Within optB88-vdW, hafnium zirconium nitride (Hf₃Zr₆N) (space group Cmc2₁) is found to have a D(E) averaged from about 0.4 eV below to about 0.4 eV above EF of 0.847 states/eV per atom.

S substituting for O (site 2 of 2) in six-layer hexagonal RuBaO₃ (1 out of 18) was studied in SevenNet-0 (machine-learned potential), where its ΔE_sub equals 2.28 eV.

An ultrathin sheet of TaHfS₂Se₂ was studied in vdW-DF3-opt1 (remark: doubtful: a missing or small moment may come from starting with too little spin, or none), where its computed E_LUMO − E_HOMO equals 0.000 eV.

Sb substituting for S in PdPS (space group Pbcn) (1 out of 16) was studied in r2SCAN+D3(BJ), where its a-axis length equals 13.28 Å, its b-axis length equals 5.711 Å, its unit-cell edge length c equals 5.733 Å, its average distance from the dopant site to its 3 nearest neighbors equals 2.513 Å and its relative change in volume per atom equals 0.722 %.

Co substituting for Nb in intermetallic NbRh (space group P4/mmm) (1 out of 16) was studied in DFT (PBEsol), where its D(E) averaged from about 0.4 eV below to about 0.4 eV above EF equals 0.813 states/eV per atom.

Al₄In₄Se₇S (space group Pm) was studied in r2SCAN+rVV10, where its ρ equals 4.496 g/cm^3, its nearest-neighbor distance averaged over all atoms equals 2.500 Å, its a-axis length equals 8.103 Å, its b-axis length equals 3.825 Å, its unit-cell edge length c equals 13.73 Å and its lattice parameter β (conventional cell) equals 90.53 °.

Within PET-OMat-S (machine-learned potential), a (101̄0)-oriented surface of ytterbium gold indium germanide (Yb₃AuIn₃Ge₂) (space group P6̄2m) (12.6 Å slab) is found to have a specific surface energy of 0.68 J/m².

An ultrathin sheet of Hf₂S₃Se (space group Pm) (layer count 2) was studied in r2SCAN+rVV10, where its ionization potential (IP) equals 6.32 eV.

Within r2SCAN meta-GGA, Ag substituting for Zn in zinc oxide (ZnO) (space group P3m1) (1 out of 18) is found to have an a-axis length of 3.252 Å, a unit-cell edge length c of 5.271 Å, an average distance from the dopant site to its 4 nearest neighbors of 2.217 Å and a relative change in volume per atom of 1.559 %.

Within vdW-DF-cx, a (010)-oriented surface of ruthenium cobalt nickel germanide (Ru₂CoNiGe₄) (space group Cm) (7.5 Å slab) is found to have a D(E) averaged from about 0.2 eV below to about 0.2 eV above EF of 0.598 states/eV per atom.

Within HSE06 hybrid DFT, Ni substituting for Al in monoclinic NbAlO₄ (1 out of 6) is found to have a computed E_LUMO − E_HOMO of 2.799 eV, a total magnetization of the cell of 1 Bohr magnetons and a highest spin magnetic moment among all atomic sites of 0.921 Bohr magnetons.

Within PET-MAD-S 1.6 (machine-learned potential), In3PSb2 (space group P-3m1) is found to have a volume of 25.6 Å^3/atom.

Within DFT-LDA, a neutral In interstitial in CaIn2PbCl6 (space group R3) (30-atom cell, from the pure elements) (remark: doubtful: it includes the strain energy of another functional's geometry) is found to have a defect formation enthalpy ΔHf of 1.09 eV.

Cd substituting for Ga (site 1 of 2) in indium gallium aluminum nitride (In₃Ga₂AlN₆) (space group R3) (1 out of 4) was studied in PBEsol+D3(BJ) (remark: doubtful: it includes the strain energy of another functional's geometry), where its ΔE_sub equals 3.04 eV.

Within r2SCAN meta-GGA, the (010) surface of In2GaAl2As5 (space group Imm2) (4.1 Å film) is found to have an ionization potential (IP) of 5.47 eV.

Within PET-OMat-S (machine-learned potential), Zn substituting for Ni in intermetallic WNiAl₂ (space group Fm3̄m) (1 out of 8) is found to have a ΔE_sub of 1.12 eV.

Within DFT (PBEsol), lithium iron tin oxide (LiFeSn₂O₆) (space group R3) is found to have a volume of 11.1 Å^3/atom.

the intermetallic LaNb₂Al₄ (100) surface (space group I4/mmm) (7.0 Å slab) was studied in HSE03, where its computed band-gap energy equals 0.00 eV.

intermetallic LaPd₈Cu₄ (space group C2/m) was studied in DFT (PBEsol), where its D(E) averaged from about 0.4 eV below to about 0.4 eV above EF equals 0.803 states/eV per atom.

Within rMS-RPBEl, a (001)-oriented surface of rhodium tungsten oxide (Rh₂WO₆) (space group P4₂/mnm) (18.0 Å slab) is found to have an ionization potential (IP) of 3.93 eV.

Within r2SCAN meta-GGA, TiS₂I₂ (space group P1̄) is found to have a computed smallest direct gap of 1.049 eV.

Within PBEsol+DMFT, a (112̄0)-oriented surface of rubidium nickel bromide (RbNiBr₃) (space group P6₃/mmc) (7.2 Å slab) (remark: not the ground state) is found to have a maximum PM-phase persistent d-shell moment of 1.881 Bohr magnetons and a max. d-shell μ_inst of 1.913 Bohr magnetons.

Bi substituting for Sn in SnGe9 (space group I-4m2) (1 in 5) was studied in r2SCAN meta-GGA, where its a-axis length equals 4.089 Å, its unit-cell edge length c equals 29.03 Å, its average distance from the dopant site to its 4 nearest neighbors equals 2.716 Å and its relative change in volume per atom equals 1.116 %.

Experiment gives Fe0.5Ni0.5 (alloy, Fm-3m) an ordered moment of 2.6 μB (for Fe, neutron diffraction and magnetometry). Within HSE06 hybrid DFT, L10 NiFe (space group P4/mmm) is found to have a D(E) averaged from about 0.4 eV below to about 0.4 eV above EF of 0.520 states/eV per atom, a spin polarisation of the electronic states near the Fermi level of -63.23 % and a highest spin magnetic moment among all atomic sites of 3.257 Bohr magnetons.

Within DFT (PBEsol), a (001)-oriented surface of platinum germanide (Pt₈Ge) (space group I4/mmm) (4.0 Å slab) is found to have a vacuum work function of 5.64 eV.

Within optB86b-vdW, Pd2Si (space group P31m) is found to have a D(E) averaged from about 0.4 eV below to about 0.4 eV above EF of 0.229 states/eV per atom.

Within r2SCAN+SOC, Sc₈As₃SeS₄ (space group R3̄m) is found to have a D(E) averaged from about 0.4 eV below to about 0.4 eV above EF of 0.416 states/eV per atom.

Within HSE06 hybrid DFT, the intermetallic AgAl₃ (110) surface (space group P4/nmm) (6.1 Å slab) is found to have a computed band-gap energy of 0.00 eV.

A neutral Ge vacancy (next to 3 Pd) in La2PdCuGe2 (space group P-6m2) (24-atom cell) was studied in r2SCAN meta-GGA (remark: doubtful: the cell's symmetry or starting geometry may have kept it from a lower structure), where its average displacement of first-nearest-neighbor atoms away from the defect site equals -0.788 Å and its maximum host-atom displacement Δr_max equals 0.788 Å.

Ir3SeSTe4 (space group Cm) was studied in DFT (PBEsol), where its D(E) averaged from about 0.4 eV below to about 0.4 eV above EF equals 0.211 states/eV per atom and its energy of mixing ΔE_mix (reference states: Ir₃Se₂Te₄ and Ir₃S₂Te₄, both in space group C2/m) equals 0.695 meV/atom.

Within revTPSS, Au substituting for Si (site 2 of 4) in SiO₂ (space group P1) (1 out of 8) is found to have a total magnetization of the cell of 1 Bohr magnetons, a highest spin magnetic moment among all atomic sites of 0.502 Bohr magnetons and a median ħω of optical transitions of 10.23 eV.

A (100)-oriented surface of barium indium telluride (BaIn₂Te₄) (space group I422) (4.2 Å slab) was studied in DFT (PBEsol), where its specific surface energy equals 0.23 J/m².